Crystal	Space group	Case	Method	Remark	Result
monoclinic Sb2AsS2	C2/m, monoclinic	-	r²SCAN+D3(BJ)	-	computed largest Eg near the Fermi energy 0.326 eV; computed energy gap between occupied and unoccupied states 0.326 eV
Na2Te2O7	Imma	Ag substituting for Na (site 1 of 2), 1 in 8	DFT-PBEsol	-	computed largest Eg near the Fermi energy 0.431 eV; computed energy gap between occupied and unoccupied states 0.000 eV
monoclinic GaAlMg2S5	C2/m, monoclinic	-	r²SCAN+D3(BJ)	doubtful	electron band mass 0.35 m_0
ordered WS1.5Te0.5	-	freestanding sheet	DFT-HSE06	-	lattice constant a 3.247 angstrom; unit-cell parameter b 5.584 angstrom; distance between the outermost atomic planes 3.482 angstrom